DFT results

DD-PBE0 on HSE06 geometries gives Mg on Al's site next to interstitial H in wurtzite AlN (P63mc) (charge -1, spin 1/2, about Cs symmetry, nucleus: N with 4 Al at 1.89 to 1.92 Å, 2.32 Å from the atom with the most spin) (remark: this charge is never the stable one) an isotropic ¹⁴N hyperfine coupling a of 8.73 MHz, an axial ¹⁴N hyperfine coupling b (A∥ = a + 2b) of 2.95 MHz, a quadrupole coupling eQVzz/h of ¹⁴N of 0.04 MHz and a net spin on the atom (in its Voronoi cell) of 0.053 electrons.

DD-PBE0 on HSE06 geometries predicts that oxygen on the nitrogen site neighboring carbon on the nitrogen site in c-BN (charge +1, spin 1/2, about C1 symmetry, nucleus: N with 4 B at 1.56 to 1.59 Å, 2.5 Å from the atom with the most spin) has an isotropic ¹⁴N hyperfine coupling a of 7.36 MHz, an axial ¹⁴N hyperfine coupling b (A∥ = a + 2b) of 4.01 MHz, a quadrupole coupling eQVzz/h of ¹⁴N of 0.48 MHz and a net spin on the atom (in its Voronoi cell) of 0.063 electrons.

r²SCAN on HSE06 geometries gives Al on Ga's site next to Cd on Ga's site in wurtzite GaN (P63mc) (charge 0, spin 1/2, about Cs symmetry, nucleus: N with 3 Ga at 1.94 to 1.95 Å and 1 Cd at 2.26 Å, with the most spin) (remark: in a test radical the isotropic part was over 25% off the all-electron value) an isotropic ¹⁴N hyperfine coupling a of 25.9 MHz and an axial ¹⁴N hyperfine coupling b (A∥ = a + 2b) of 19.1 MHz.

DD-PBE0 on HSE06 geometries predicts that oxygen on the nitrogen site neighboring nitrogen on the oxygen site in sinoite (Si$_2$N$_2$O) (charge -1, spin 1/2, about C1 symmetry, nucleus: N with 2 Si at 1.61 to 1.62 Å, part of the defect, 4.41 Å from the atom with the most spin) (remark: this charge is never the stable one) has an isotropic ¹⁴N hyperfine coupling a of 0.04 MHz, an axial ¹⁴N hyperfine coupling b (A∥ = a + 2b) of 0.13 MHz, a quadrupole coupling eQVzz/h of ¹⁴N of 0.97 MHz and a net spin on the atom (in its Voronoi cell) of 0.002 electrons.